Within SevenNet-l3i5 (machine-learned potential), InAu2Ni2Pd (space group P3m1, #156) is found to have a lowest optical-branch frequency at the BZ center (negative for an imaginary mode) of 15.84 cm^-1.